DFT results

Crystal & Space group & Case & Method & Remark & Result \\
\hline
Ta5Nb2Ge4C4 & P2/m & (001) surface & RPBE & on (001), next to Ge & activation barrier E$_a$ for dissociating gaseous H$_2$O on the surface, calculated with the RPBE functional 0.74 eV; RPBE energy of the H$_2$O dissociation transition state relative to the gas-phase molecule and clean surface 0.74 eV; final-state energy E$_{FS}$ for H$_2$O dissociation (adjacent fragments, RPBE) -0.10 eV \\
hexagonal Ti$_{12}$In$_5$C$_8$ & P-6m2, no. 187 & (0001) facet & RPBE & on (0001), next to In & activation barrier E$_a$ for dissociating gaseous H$_2$O on the surface, calculated with the RPBE functional 1.36 eV; RPBE energy of the H$_2$O dissociation transition state relative to the gas-phase molecule and clean surface 1.36 eV; final-state energy E$_{FS}$ for H$_2$O dissociation (adjacent fragments, RPBE) 0.74 eV \\
trigonal Ta$_8$Pt$_2$C$_7$ & P-3m1, no. 164 & (0001) facet & RPBE & on (0001), next to Pt & activation barrier E$_a$ for dissociating gaseous H$_2$O on the surface, calculated with the RPBE functional 1.24 eV; RPBE energy barrier for H$_2$O dissociation from the molecularly adsorbed state 1.32 eV; RPBE energy of the H$_2$O dissociation transition state relative to the gas-phase molecule and clean surface 1.24 eV \\